Calculated properties

Compound  Symmetry  Case  Functional  Remark  Result
polar orthorhombic (Pca21) Hf$_{0.5}$Zr$_{0.5}$O$_2$ with C on 3.12% of the anion sites and compensating vacancies on 3.12% of the O sites  -  zero pressure, single Hf$_{16}$Zr$_{16}$C$_2$O$_{60}$ SQS realization, lowest switching path found with all atoms free to move independently, 32 f.u.  r2SCAN+rVV10  -  V‡ per cation site 33.84 Å³; theoretical electronic band gap (at the transition state) 2.66 eV
a-InGaZnO (In:Ga:Zn = 3:2:1)  -  O atom (bonded to 1 In, 1 Ga and 2 Zn; 2.80 Å from the defect) at interstitial H (charge +1; as a hydroxyl; nearest metals Ga at 2.4 Å, Zn at 2.4 Å, Zn at 2.6 Å, In at 2.6 Å and In at 2.7 Å)  LAK on r2SCAN geometries  such values missed their lab check; a learned potential made the glass  oxygen-17 quadrupolar coupling C_Q -2.01 MHz
HNMe2 adsorbed on bare α-Al2O3(1-102)  -  adsorbed without dissociation, 0.82/nm²  rev-vdW-DF2//r2SCAN+rVV10  -  E$_{ads}$ (negative for stable adsorption) -1.87 eV
orthorhombic titanium disilicide  Cmcm  diffusion of interstitial P, in its equilibrium configuration P kicks out a host Si atom and occupies its site  PBEsol on rescaled r2SCAN geometries  not checked against measurements; the lowest interstitial has a host atom off its site, which may take a high barrier to reach; in the undisturbed crystal it would dissolve less, bind to vacancies more strongly and perhaps move faster; a lower path may have been missed; reaching this path from the most stable site may cost more  diffusion barrier along [001] without ZPE correction 0.77 eV; diffusion barrier along [001] with r2SCAN zero-point correction 0.77 eV
NbC  Fm-3m  Be migration by the vacancy mechanism, on Nb's site, paired with a vacancy of Nb  DFT-r2SCAN  this method missed its lab check  activation energy of diffusion at a fixed vacancy concentration 3.38 eV
a-InGaZnO (In:Ga:Zn = 5:1:3)  -  O atom (bonded to 2 In, 1 Ga and 1 Zn; 3.97 Å from the defect) at an O vacancy holding two H (charge +2; as one H on metal and a hydroxyl; the missing O was bonded to 2 In, 1 Ga and 1 Zn; nearest metals In at 2.2 Å, Zn at 2.2 Å, In at 2.3 Å, Ga at 2.3 Å and In at 3.4 Å)  HSE06 on r2SCAN geometries  such values missed their lab check; a learned potential made the glass  oxygen-17 quadrupolar coupling C_Q 3.50 MHz
HZO  Pc  O-site F paired with O-site F ($\mathrm{F_{O}}$–$\mathrm{F_{O}}$), polar orthorhombic phase, Hf and Zr in alternate (001) planes, charge -1, spin 1/2, on the O site with 1 Hf and 2 Zr at a mean 2.11 Å and the O site with 1 Hf and 2 Zr at a mean 2.11 Å, about C1 symmetry, nucleus: Zr with 6 O at 2.09 to 2.55 Å and 1 F at 2.14 Å, 3.31 Å from the atom with the most spin  DD-PBE0 on HSE06 geometries  this charge is never the stable one  Voronoi spin population of the atom 0.162 electrons
polar orthorhombic Hf$_{0.5}$Zr$_{0.5}$O$_2$ (space group Pca2_1) with 6.25% of the cations replaced by Ba and 6.25% by W  -  zero external stress, one special quasi-random Hf$_{14}$Zr$_{14}$Ba$_2$W$_2$O$_{64}$ cell, domain-wall-free switching with interchange of the spacer and polar layers  DFT (LDA)  the same calculation in r2SCAN+rVV10 missed its lab check; real films switch at far lower fields  intrinsic E$_c$ from the steepest slope of the path (forward) 7.3 MV/cm; intrinsic E$_c$ from the steepest slope of the path (backward) 10.4 MV/cm
thermal ALD of Rh on Rh(100) from Rh(C2H4)2Cp, then H2O  -  doses: 10 Pa for 2 s then 100 Pa for 10 s, with 5 s purges  a mean-field microkinetic model on rev-vdW-DF2 (worse than guessing on published processes)  this model missed its lab check; the precursor already loosens a ligand as it lands; the model has no sink for the precursor's carbon, so any that stays limits growth; saturation is unsure, as dense layers rebuild the surface; self-limited growth, with solid C favoured; not yet steady  net number of Rh atoms deposited per unit area per cycle at 200 °C 0.23 atoms/nm²
clean Cu(100) surface after uptake of 3.9 F atoms/nm²  -  reaction HF(g) → F(surface) + 1/2 H2(g), periodic surface cell, 1.01 nm² in area  rev-vdW-DF2//r2SCAN+rVV10  r2SCAN+rVV10 missed its lab check  coverage-averaged reaction energy, 0 → this coverage -0.25 eV
Ga$_2$Se$_3$ monolayer in the α-In$_2$Se$_3$ structural family  -  at -4% biaxial strain, in a form with both metals fourfold, on the polar form's lattice  r2SCAN+rVV10  not checked against measurements  energy relative to the polar phase 99.34 meV per 5-atom cell
Si on the Hf sublattice at the 180° domain boundary on (010) in polar orthorhombic HfO$_2$ (Pca2_1, No. 29)  -  with the tetragonal pattern reversed and the polar layers in register, which is locally Pbca, at -2% biaxial strain across the polar axis, charge 0, defect at (0, 0, 0) of the non-polar parent's cell, one defect per 52 Å² of wall, wall moving with oxygen crossing the cation plane  r2SCAN+rVV10  not checked against measurements  domain-wall motion barrier without the defect, for the same wall area 0.739 eV